DFT results

| Crystal | Space group | Case | Method | Remark | Result |
|---|---|---|---|---|---|
| Au4YZn3 | R-3m, #166 | (10-10) facet, film thickness 6.4 Å | DFT (LDA) | - | DOS within ~0.2 eV of EF 0.407 states/eV per atom |
| AlHf | - | (110) surface slab, roughly 12 Å in thickness, outermost Hf sites occupied by Ta | rev-vdW-DF2 | - | DOS within ~0.2 eV of EF 0.689 states/eV per atom |
| MnFe3Ni2 | C2/m | (001) surface, 5.2 Å film | DFT-r2SCAN | - | DOS within ~0.2 eV of EF 0.712 states/eV per atom; near-EF spin polarization -60.08 %; maximum local spin moment 3.843 μ_B |
| CuIn2La | Cmcm, #63 | (100) facet, film thickness 9.0 Å | r²SCAN+SOC | - | DOS within ~0.2 eV of EF 0.530 states/eV per atom |
| Fe2Ge | - | (110) film, about 11 Å thick, with Co for the outermost Fe | HISS | - | DOS within ~0.2 eV of EF 0.262 states/eV per atom; near-EF spin polarization -3.08 %; maximum local spin moment 3.050 μ_B |
| AlY4Zn | - | (101) surface slab, film thickness ~10 Å | WC | - | DOS within ~0.2 eV of EF 1.269 states/eV per atom |
| Nb5Pd4As4 | I4/m | (110) surface, 7.4 Å film | DFT-HSE06 | - | DOS within ~0.2 eV of EF 0.334 states/eV per atom |
| Mo4RhV5 | P4/mmm, #123 | (110) facet, film thickness 8.6 Å | r²SCAN+SOC | - | DOS within ~0.2 eV of EF 0.922 states/eV per atom |
| Ni3Ru5 | P3m1, #156 | (11-20) facet, film thickness 6.6 Å | DFT-HSE06 | - | DOS within ~0.2 eV of EF 0.770 states/eV per atom |
| GeMnNi4 | - | (100) surface slab, thickness: approx. 11 Å, indexing: ordered cell, substitution: Pd for outermost Ni | DFT-PBEsol | - | DOS within ~0.2 eV of EF 0.772 states/eV per atom; near-EF spin polarization 0.21 %; maximum local spin moment 3.264 μ_B |
| Pt5Ta | C2/m, #12 | (110) facet, film thickness 14.1 Å | r²SCAN+SOC | - | DOS within ~0.2 eV of EF 0.611 states/eV per atom |
| SrAg3Ga2 | C2/m | (100) surface, 14.8 Å film | DFT-HSE06 | - | DOS within ~0.2 eV of EF 0.337 states/eV per atom |
| BaCu | R-3m, #166 | (11-20) facet, film thickness 4.4 Å | DFT-HSE06 | - | DOS within ~0.2 eV of EF 0.518 states/eV per atom |
| Fe3RuTa2 | P6_3/mmc, #194 | (10-10) facet, film thickness 4.1 Å | HSE12 | - | DOS within ~0.2 eV of EF 0.340 states/eV per atom; near-EF spin polarization 28.55 %; maximum local spin moment 3.443 μ_B |
| Ir8W | I4/mmm, #139 | (001) facet, film thickness 5.8 Å | DFT-HSE06 | - | DOS within ~0.2 eV of EF 0.942 states/eV per atom |
| AlAsC2Nb4 | P-6m2, #187 | (11-20) facet, film thickness 8.0 Å | DFT-HSE06 | - | DOS within ~0.2 eV of EF 0.478 states/eV per atom |
| NiAs-type titanium monoselenide | - | (11-20) facet, film thickness 8.4 Å | DFT-PBEsol | - | DOS within ~0.2 eV of EF 0.826 states/eV per atom |
| B2CRh2Y | - | (100) surface slab, film thickness ~8 Å | DFT-r2SCAN | - | DOS within ~0.2 eV of EF 0.298 states/eV per atom |
| Ba5GaMg4 | P4/mmm, #123 | - | SG4 | doubtful | DOS within ~0.2 eV of EF 0.810 states/eV per atom |
| Au3V | P6_3/mmc, #194 | (10-10) facet, film thickness 9.9 Å | MS1 | not the ground state | DOS within ~0.2 eV of EF 0.554 states/eV per atom; near-EF spin polarization 23.14 %; maximum local spin moment 2.324 μ_B |
| ScNbSi | P4/nmm | (100) surface, 7.7 Å film | optB86b-vdW | - | DOS within ~0.2 eV of EF 1.148 states/eV per atom |
| Ag6SnSr2 | P-3m1, #164 | (11-20) facet, film thickness 11.9 Å | DFT-PBEsol | - | DOS within ~0.2 eV of EF 0.414 states/eV per atom |
| AlBaCu2 | R-3m, #166 | (10-10) facet, film thickness 7.4 Å | DFT-PBEsol | doubtful | DOS within ~0.2 eV of EF 0.550 states/eV per atom |
| PdSeTe | P2_1/m, #11 | (010) facet, film thickness 9.8 Å | r²SCAN+SOC | - | DOS within ~0.2 eV of EF 0.346 states/eV per atom |
| GeMgMn | P4/nmm, #129 | (100) facet, film thickness 3.8 Å | DFT-r2SCAN | - | DOS within ~0.2 eV of EF 0.599 states/eV per atom; near-EF spin polarization -10.77 %; maximum local spin moment 3.490 μ_B |
| PtRh2V3 | P4/mmm, #123 | - | OFR2 | - | DOS within ~0.2 eV of EF 1.010 states/eV per atom |
| CoCr2Se4 | C2/m, #12 | - | r²SCAN+rVV10 | - | DOS within ~0.2 eV of EF 0.381 states/eV per atom; near-EF spin polarization 46.08 %; maximum local spin moment 3.073 μ_B |
| As2CuZr6 | - | (10-10) surface slab, thickness: approx. 13 Å, indexing: ordered cell, substitution: Hf for outermost Zr | DFT-HSE06 | - | DOS within ~0.2 eV of EF 0.603 states/eV per atom |
| gallium | Cmcm, #63 | - | DFT-PBEsol | - | DOS within ~0.2 eV of EF 0.349 states/eV per atom; average band velocity magnitude at EF 13.50 10⁵ m/s |
| Ag2InZr | P4mm, #99 | (110) facet, film thickness 6.8 Å | r²SCAN+D3(BJ)-ATM | - | DOS within ~0.2 eV of EF 0.616 states/eV per atom |
| titanium aluminide | I4_1/amd, #141 | - | OFR2 | - | DOS within ~0.2 eV of EF 0.544 states/eV per atom; average band velocity magnitude at EF 2.828 10⁵ m/s |
| C4HfNb5 | C2/m, #12 | (100) facet, film thickness 13.2 Å | mBEEF | - | DOS within ~0.2 eV of EF 0.543 states/eV per atom |